Computed values

Formula, Case, Functional, Remark, Oxygen K-edge absorption threshold shift ΔE relative to the same atom in the absence of the defect [eV], O K-edge XAS spectral centroid relative to that of the same atom in the absence of the defect [eV]
non-crystalline In-Ga oxide of metal composition In:Ga = 2:1, "O atom (of a hydroxyl; neighbours Ga at 1.91 Å (which has 4 O), Ga at 1.95 Å (5 O); H at 1.016 Å; 1.02 Å from the defect) at interstitial H (charge +1; as a hydroxyl; nearest metals Ga at 2.3 Å, Ga at 2.5 Å, In at 2.7 Å, In at 3.1 Å and In at 3.3 Å)", r²SCAN with a full core hole, such values missed their lab check; a learned potential made the glass; includes a lasting rearrangement of the glass, 1.37, 1.42
non-crystalline In-Zn oxide of metal composition In:Zn = 2:1, "O atom (of a hydroxyl; neighbours In at 2.13 Å (which has 6 O), In at 2.16 Å (6 O); H at 0.992 Å; 0.99 Å from the defect) at interstitial H (charge +1; as a hydroxyl; nearest metals In at 2.6 Å, In at 2.7 Å, In at 3.0 Å, In at 3.1 Å and In at 3.1 Å)", LAK with a full core hole on r²SCAN geometries, such values missed their lab check; a learned potential made the glass; includes a lasting rearrangement of the glass, 1.85, 1.21
non-crystalline Ga-Zn oxide of metal composition Ga:Zn = 5:1, "O atom (of a hydroxyl; neighbours Ga at 1.86 Å (which has 5 O), Ga at 1.94 Å (5 O); H at 0.997 Å; 1.0 Å from the defect) at interstitial H (charge +1; as a hydroxyl; nearest metals Ga at 2.3 Å, Ga at 2.3 Å, Ga at 2.5 Å, Ga at 3.3 Å and Ga at 3.3 Å)", r²SCAN with a full core hole, such values missed their lab check; a learned potential made the glass, 1.59, 1.13
amorphous phase of In-Ga-Zn-O with 2:1:3 cation stoichiometry, "O atom (neighbours Ga at 1.87 Å (which has 4 O), Ga at 1.92 Å (4 O), Zn at 2.00 Å (4 O); 1.8 Å from the defect) at an O vacancy (charge +2; the missing O was bonded to 1 In, 1 Ga and 2 Zn; nearest metals Zn at 2.2 Å, Ga at 2.3 Å, Zn at 2.4 Å, In at 2.6 Å and Zn at 3.4 Å)", LAK with a full core hole on r²SCAN geometries, such values missed their lab check; a learned potential made the glass, -0.12, -0.44
amorphous In-Ga-Zn oxide (In:Ga:Zn = 2:3:1), "O atom (of a hydroxyl; neighbours Ga at 1.88 Å (which has 4 O), In at 2.15 Å (6 O); H at 0.975 Å; 0.98 Å from the defect) at interstitial H (charge +1; as a hydroxyl; nearest metals Ga at 2.4 Å, Ga at 2.6 Å, In at 2.7 Å, Ga at 2.8 Å and Ga at 3.0 Å)", LAK with a full core hole on r²SCAN geometries, such values missed their lab check; a learned potential made the glass, 2.00, 0.86
non-crystalline In-Zn oxide of metal composition In:Zn = 5:1, "O atom (neighbours In at 2.17 Å (which has 6 O), In at 2.19 Å (5 O), In at 2.25 Å (5 O), In at 2.41 Å (6 O); 1.79 Å from the defect) at an O vacancy (charge +2; the missing O was bonded to 4 In; nearest metals In at 2.1 Å, In at 2.2 Å, In at 2.3 Å, In at 2.3 Å and In at 3.4 Å)", r²SCAN with half a core hole, such values missed their lab check; a learned potential made the glass; includes a lasting rearrangement of the glass, 0.22, -0.61
amorphous InGaZnO4 of low density (5.24 g/cm³), "O atom (neighbours Zn at 1.95 Å (which has 4 O), Zn at 1.96 Å (3 O), Zn at 2.05 Å (3 O), In at 2.13 Å (5 O); 3.35 Å from the defect) at an O vacancy (charge 0; the missing O was bonded to 1 In and 2 Zn; nearest metals Zn at 1.6 Å, In at 1.8 Å, Zn at 2.1 Å, Zn at 3.8 Å and In at 4.0 Å)", r²SCAN with a full core hole, such values missed their lab check; a learned potential made the glass, -0.07, 0.32